Formula  System  Functional  Remark  Migration barrier over 10 Å from the lowest-energy site [eV]
interstitial metal impurity, Au, in hydrogenated amorphous Si with 10 at.% H  charge 0, mean over cells  DD-PBE0 on r2SCAN geometries  not checked against measurements; a learned potential made the glass; charge or spin leaves the guest in some cells; an electronic state is unsure; a saddle is unconfirmed; a lower path may be missing  1.64